* Li2AgF3 (P-3m1): AM05 average electron effective mass 1.03 m₀
* Ba₂SrCaP₂O (Cmme, No. 67): MS-PBEl total-energy difference E − E(ordered Immm) -6.850 meV per atom
* tetragonal zircon BiVO₄ (I4₁/amd, No. 141), +0.75% axial strain in the [001] direction: HSE calculated direct gap Eg,dir 3.850 eV, energy relative to the unstrained structure 0.529 meV per atom, uniaxial stress (+ tensile, − compressive) 1.665 GPa
* Cu2SiSe3 (P21/c), +1.5% biaxial strain in the (001) plane: GGA-PBEsol average electron effective mass 0.12 m₀
* Lu3Si (Pm-3m): mBEEF density of states within about 0.4 eV of the Fermi energy 0.959 states/eV per atom
* Hf₄Ti₂SiGe₃ (Amm2, No. 38), +2.4% axial strain in the [100] direction: BLYP density of states within about 0.2 eV of the Fermi energy 0.977 states/eV per atom
* intermetallic Ta₂MnPd₉ (I4/mmm, No. 139), +2.4% axial strain in the [100] direction: HSE (remark: not the ground state) calculated energy band gap 0.00 eV
* Fe5Pb (P-3m1), no spin: r²SCAN calculated energy band gap 0.00 eV
* RbKC₂O₂ (Cmcm, No. 63), +3% uniaxial deformation along [010], cell otherwise fixed: DD-r2SCANH calculated energy band gap 5.08 eV
* nickel cobalt gallium oxide Ni₂CoGaO₆ (R3, No. 146): MS1 net magnetization 0.20 μB/atom
* titanium tin platinum sulfide TiSnPtS₆ (R3, No. 146), (0001)-plane biaxial strain: -1%: rev-vdW-DF2 atomic volume 20.6 A^3/atom
* C₆H₉N₃S₂ (P2₁, No. 4), (001)-plane biaxial strain: -1.5%: rVV10 a-axis length 5.968 Å, lattice parameter b 7.301 Å, unit-cell edge length c 10.30 Å, mass density 1.386 g/cm3, mean nearest-neighbour (NN) spacing 1.186 Å, shortest C–neighbor distance in the first coordination shell 1.084 Å